Calculated properties

At the r2SCAN level, Sc3AlO [Cmmm] shows a states at the Fermi level per eV per atom of its element (Sc 3d) of 0.71, a states at the Fermi level per eV per atom of its element (Al 3p) of 0.090 and a states at the Fermi level per eV per atom of its element (O 2p) of 0.029.